Computed values

Calculations on lanthanum diarsenide (LaAs<sub>2</sub>) (space group P2<sub>1</sub>/m, monoclinic) with AM05 yield a formation enthalpy of -1.01 eV atom⁻¹.
With PBEsol, we obtain for NaAg4I5 (space group I4/mmm) a formation enthalpy of -0.51 eV atom⁻¹.